BaSrPt4 [#216] by PBE => net spin moment 0.00 Bohr magnetons per atom
BaZrTeO6 [#149], neutral O-site vacancy (VO) by r2SCAN => vacancy-induced Δμ_tot 0.00 μB
CsBi2F7 [#15] by DD-r2SCANH with spin-orbit coupling => calculated band gap 7.62 eV
CdI [#11], (001) surface plane by r2SCAN+D4 => IP 5.64 eV
HfO2: polar orthorhombic HfO2 with 3 Si and 1 H added, and 3 Hf removed, in charge state −1, structure 5ef5e3 by PBEsol => E_rel (start = 0) -1.38 eV
BaPt(SeO3)2 [#12] by r2SCAN => mean surface energy of the equilibrium morphology 0.37 J/m^2, Wulff area fraction of the main facet family 60 %, flatness of the equilibrium crystal habit 3.22
VNiPd6 [#6] by r2SCAN => cell volume per atom 14.4 Å³ per atom
LaErCl6 [#147] by HSE06 (remark: 4f levels left out) => calculated band gap 5.54 eV
lanthanum oxyselenide (La2O2Se) [#164] by r2SCAN => crystal density 6.20 g cm⁻³, formation energy ΔEcp relative to the most competing phases -117 meV per atom, crystal binding energy relative to isolated atoms 6.61 eV per atom
dimer-reconstructed H3C–Si(NH)–O–Si–OCH3 surface (strain: +1.5%) by PBE => combined strain and steric hindrance energy 0.81 eV per dimer, IP 3.63 eV
YNb3N6 [C2] by r2SCAN => cell volume per atom 14.0 Å³ per atom
HfRhPd2 [#123] by r2SCAN => cell volume per atom 15.5 Å³ per atom
CoAl3O6 [#7] by HSE06 => calculated minimum direct energy gap 4.16 eV
CuI with 15% CuBr, doped with 10^19.5 cm⁻³ Zn, grown at 350 °C with anion share 0.66 by HSE (33% exact exchange) with PBEsol spin-orbit and vibrational edge shifts => acceptor depth 0.163 eV
La3Ni4 [#166] by r2SCAN => net spin moment 0.00 Bohr magnetons per atom
KNaLu2O4 [#166] by r2SCAN => calculated band gap 4.38 eV